DFT results

At the SCAN+rVV10 level, TaRu2Si in P4/mmm (on the lattice of WRu2Si) shows a near-Fermi-level density of states (DOS, window half-width ≈ 0.2 eV) of 0.636 states/eV per atom and a Fermi velocity averaged over the Fermi surface of 5.138 10⁵ m/s. According to rVV10, Sn3S2SeTe3 in R3 has a near-Fermi-level density of states (DOS, window half-width ≈ 0.2 eV) of 0.461 states/eV per atom, an arithmetic mean of the Voigt and Reuss shear moduli of 7.56 GPa, an E_VRH of 20.89 GPa, an elastic constant C11 of 53.66 GPa, an elastic constant C12 of 29.47 GPa and an elastic constant C13 of 24.13 GPa. According to WC, VMoN in P4/nmm has a near-Fermi-level density of states (DOS, window half-width ≈ 0.2 eV) of 0.574 states/eV per atom. According to GGA-PBEsol, ZrRuFeSn in F-43m has a near-Fermi-level density of states (DOS, window half-width ≈ 0.2 eV) of 0.176 states/eV per atom, a Fermi velocity averaged over the Fermi surface of 2.049 10⁵ m/s, an arithmetic mean of the Voigt and Reuss shear moduli of 102.9 GPa, an E_VRH of 263.5 GPa, an elastic constant C11 of 337.8 GPa and an elastic constant C12 of 130.9 GPa. At the r²SCAN level, ZrRu4Si3 in P4/mmm shows a near-Fermi-level density of states (DOS, window half-width ≈ 0.2 eV) of 0.200 states/eV per atom. According to HISS, CoPdSi2 in Pmc21 (on the lattice of IrPdSi2) has a near-Fermi-level density of states (DOS, window half-width ≈ 0.2 eV) of 0.114 states/eV per atom. At the optB88-vdW level, HgSbP in P3m1 shows a near-Fermi-level density of states (DOS, window half-width ≈ 0.2 eV) of 0.070 states/eV per atom. According to MS-B86bl, L12 ZrPt3 in Pm-3m (-1.5% (001) biaxial strain) has a near-Fermi-level density of states (DOS, window half-width ≈ 0.2 eV) of 0.115 states/eV per atom, a ΔE vs. the undeformed cell of 9.229 meV/atom and an average of the two in-plane principal stresses (tension taken as positive) of -6.329 GPa. At the HSE level, Sc3SnTe2 in Immm shows a near-Fermi-level density of states (DOS, window half-width ≈ 0.2 eV) of 0.306 states/eV per atom, an arithmetic mean of the Voigt and Reuss shear moduli of 39.80 GPa, an E_VRH of 99.63 GPa, a Poisson's ratio νH in the Hill approximation of 0.252, a polycrystalline P-wave velocity of 4.644 km/s and a vt (polycrystal) of 2.675 km/s. According to GGA-PBEsol, Sr2MgAl in R3m (at the lattice parameters of Sr2MgZn) has a near-Fermi-level density of states (DOS, window half-width ≈ 0.2 eV) of 1.025 states/eV per atom, a Fermi velocity averaged over the Fermi surface of 3.113 10⁵ m/s, a direction-averaged Drude plasma frequency of 3.197 eV, a basal-plane Drude plasma energy ħω_p of 3.035 eV, a c-axis Drude plasma frequency of 3.498 eV and a direction-averaged ρλ of 18.24 10⁻¹⁶ Ω m². According to OFR2, SrMgAgSn2 in I-4m2 (+1.5% axial strain in the [001] direction) has a near-Fermi-level density of states (DOS, window half-width ≈ 0.2 eV) of 0.220 states/eV per atom, a ΔE vs. the undeformed cell of 1.890 meV/atom and an applied uniaxial stress (σ > 0 for tension) of 1.314 GPa. According to HSE, PdWP2 in P63/mmc has a near-Fermi-level density of states (DOS, window half-width ≈ 0.2 eV) of 0.173 states/eV per atom, an arithmetic mean of the Voigt and Reuss shear moduli of 84.05 GPa, an E_VRH of 221.1 GPa, an elastic constant C11 of 285.4 GPa, an elastic constant C12 of 143.7 GPa and an elastic constant C13 of 155.0 GPa. According to HISS, ZrSi2-type HfGe2 (+1.5% biaxial strain parallel to (001), zero out-of-plane strain) has a near-Fermi-level density of states (DOS, window half-width ≈ 0.2 eV) of 0.242 states/eV per atom, a ΔE vs. the undeformed cell of 6.792 meV/atom and an average of the two in-plane principal stresses (tension taken as positive) of 4.045 GPa. At the HISS level, NbW2S4Te2 in Cm (external pressure of 4.5 GPa) shows a near-Fermi-level density of states (DOS, window half-width ≈ 0.2 eV) of 0.268 states/eV per atom. At the vdW-DF-cx level, BaGeN in R-3m shows a near-Fermi-level density of states (DOS, window half-width ≈ 0.2 eV) of 1.087 states/eV per atom. According to GGA-PBEsol, Sn2Pb3Si3 in Cmm2 has a near-Fermi-level density of states (DOS, window half-width ≈ 0.2 eV) of 0.173 states/eV per atom. At the r²SCAN+rVV10 level, CoTeI in Pmmn (external pressure of 2 GPa) shows a near-Fermi-level density of states (DOS, window half-width ≈ 0.2 eV) of 0.371 states/eV per atom. At the MS0 level, Fe2NiPd in Cmmm (on the lattice of Fe2PtPd) shows a near-Fermi-level density of states (DOS, window half-width ≈ 0.2 eV) of 0.718 states/eV per atom, a Fermi velocity averaged over the Fermi surface of 4.190 10⁵ m/s, a spin polarisation near the Fermi level of -59.58 % and a maximum local spin moment of 3.113 μ_B. At the AM05 level, tetragonal SrCuO2 (+2.4% axial strain in the [110] direction) shows a near-Fermi-level density of states (DOS, window half-width ≈ 0.2 eV) of 0.184 states/eV per atom and a Fermi velocity averaged over the Fermi surface of 6.623 10⁵ m/s. At the HSE03 level, CoAlSi in P21/m (external pressure of 6 GPa) shows a near-Fermi-level density of states (DOS, window half-width ≈ 0.2 eV) of 0.373 states/eV per atom. At the HSE level, TiNbZn6 in P4/mmm shows a near-Fermi-level density of states (DOS, window half-width ≈ 0.2 eV) of 0.446 states/eV per atom. According to M11-L, TaMo8 in I4/mmm (external pressure of 3 GPa) has a near-Fermi-level density of states (DOS, window half-width ≈ 0.2 eV) of 0.449 states/eV per atom. According to r²SCAN+rVV10, LaNiRuGe2 in I-4m2 has a near-Fermi-level density of states (DOS, window half-width ≈ 0.2 eV) of 0.509 states/eV per atom. At the r²SCAN+rVV10 level, Ca2Ge3 in C2/m shows a near-Fermi-level density of states (DOS, window half-width ≈ 0.2 eV) of 0.493 states/eV per atom.